Simulation summary

crystal & space group & case & functional & remark & result \\
\hline
oxygen vacancy in amorphous Ga$_2$O$_3$ & - & mean over sites & r2SCAN + transition-state theory & a learned potential made the glass; not checked against measurements & log10 k$_{hop}$(100 °C) in s⁻¹, minimum-E$_m$ vacancy jump, vacancy charge +2 5.2; log10 k$_{hop}$(250 °C) in s⁻¹, minimum-E$_m$ vacancy jump, vacancy charge +2 7.4; log10 k$_{hop}$(400 °C) in s⁻¹, minimum-E$_m$ vacancy jump, vacancy charge +2 8.7 \\
(10$\bar{1}$4)-oriented MgCl$_2$ surface & - & top Mg atom (originally bonded to 5 Cl) carrying 2 NH3, 1.56 nm² cell & r2SCAN+rVV10 & a state may be metastable & Mg Bader charge 1.74 e; Q$_{Bader}$(ligands, total) 0.00 e; Δz(Mg), outward positive 0.30 angstrom; shortest Mg–surface bond length 2.46 angstrom; N$_b$(Mg–surface), remaining 4 \\
α-Al2O3 & R-3c & C on Al's site next to Si on Al's site, charge 0, C3 symmetry, local vibrational mode: the only one & HSE06 at r2SCAN's lattice & its lab check passed, but had no case like this & harmonic vibrational wavenumber 1009 1/cm \\
a bilayer of α-In2Se3-type Ga2S3 (fourfold side down) on α-In2Se3-type Ga2S3 (fourfold side up) sliding from AcBbA BaAcB to AcBbA CbBaC stacking & - & sites lettered from the bottom, anions in capitals & r2SCAN+rVV10 & not checked against measurements & lattice parameter fixed to that of the isolated monolayer 3.593 angstrom; magnitude of the electrostatic potential step across a lone α-In2Se3-type Ga2S3 layer on this lattice 1.596 V; interlayer binding energy (in AcBbA BaAcB stacking) 16.00 meV/Å² \\